{"compound": "Cs2KGaP2", "space_group": "Ibam", "method": "r²SCAN+rVV10", "energy offset between the first and second valence bands [eV]": 0.06}
{"compound": "BOS", "space_group": "P1", "method": "r²SCAN+rVV10", "energy offset between the first and second valence bands [eV]": 2.64}
{"compound": "C16H14F2N2O2", "space_group": "P-1", "method": "r²SCAN+rVV10", "energy offset between the first and second valence bands [eV]": 0.18}
{"compound": "Ca(BF4)2", "space_group": "C2/m", "method": "r²SCAN+rVV10", "energy offset between the first and second valence bands [eV]": 0.00}